Simulation summary

DFT (r2SCAN) run on CdS [R3m] finished: lowest zone-centre optic mode frequency (negative when imaginary) = 25.61 cm⁻¹, ε∞ (isotropic average) = 5.465, isotropically averaged refractive index n(λ → ∞) = 2.338 [observed: CdS (P63mc): refractive index = 2.34 (low-intensity index); CdS (wurtzite, P63mc): electronic permittivity = 5.31]
hybrid DFT (HSE06) run on Zn₂NbZr₃ [P4/mmm] finished: lowest zone-centre optic mode frequency (negative when imaginary) = 86.46 cm⁻¹
DFT-PBEsol run on AuRb₃I₂ [I4/mmm] finished: lowest zone-centre optic mode frequency (negative when imaginary) = 16.86 cm⁻¹, ε∞ (isotropic average) = 3.134, isotropically averaged refractive index n(λ → ∞) = 1.770, ne − no = -0.006
DFT-PBEsol run on NbCs₃O₄ [Imm2] finished: lowest zone-centre optic mode frequency (negative when imaginary) = -45.41 cm⁻¹